Computed values

At the a learned potential, quasi-harmonic to first order, on a structure that the potential relaxed and DFT didn't level, Ca4FeO5 (R-3m) shows an average linear thermal expansion coefficient at 300 K (machine-learning potential) of 12.8 ppm/°C, a mean αL (ML potential, 300–1000 K) of 14.2 ppm/°C, a Grüneisen parameter γ at 300 K (MLIP) of 1.77, a thermal pressure coefficient αK_T at 300 K (MLIP) of 4.77 MPa/K, a MLIP-predicted coefficient of thermal expansion αa at 300 K of 12.1 ppm/°C and a coefficient of thermal expansion in the b direction at 300 K calculated with a machine learning interatomic potential of 12.1 ppm/°C.
At the PET-MAD, quasi-harmonic to first order, on a structure that the potential relaxed and DFT didn't level, BaHfB2O6 (R-3) shows an average linear thermal expansion coefficient at 300 K (machine-learning potential) of 10.2 ppm/°C, a Grüneisen parameter γ at 300 K (MLIP) of 1.21, a thermal pressure coefficient αK_T at 300 K (MLIP) of 2.54 MPa/K, a MLIP-predicted coefficient of thermal expansion αa at 300 K of 2.6 ppm/°C, a coefficient of thermal expansion in the b direction at 300 K calculated with a machine learning interatomic potential of 2.6 ppm/°C and a MLIP-predicted c-axis CTE at 300 K of 25.3 ppm/°C.